First-principles data

RPBE predicts that AlN (P6$_3$mc) (hexagonal wurtzite, hydrostatic pressure held at 4 GPa, stretched along [0001], other stresses kept at their hydrostatic values, stress and strain zeroed after pressurization) (remark: not checked against measurements) has a theoretical tensile strength, taken at the first true-stress peak of 40.5 GPa and an engineering strain at the peak of the tensile stress–strain curve of 16.2 %.
DFT (PBEsol) predicts that an ordered alloy with B substituting for 1 of 16 Si atoms in Si (Fd$\bar{3}$m) (neutral Si$_{15}$B supercell, space group F$\bar{4}$3m, uniaxial tension along [111], all other stress components relaxed) (remark: not checked against measurements; earlier instabilities weren't tested) has a theoretical tensile strength, taken at the first true-stress peak of 20.9 GPa, an engineering strain at the peak of the tensile stress–strain curve of 17.5 % and a relative change in theoretical tensile strength σ$_{th}$ vs. the pure host of 3.4 %.